Simulation summary

| Crystal | Symmetry | Functional | Remark | Energy relative to the composition-weighted average of CsH2N and KH2N in their Cm forms [meV per atom] |
|---|---|---|---|---|
| CsK2H6N3 | Cm | revTPSS | doubtful: it includes the strain energy of another functional's geometry | 3.484 |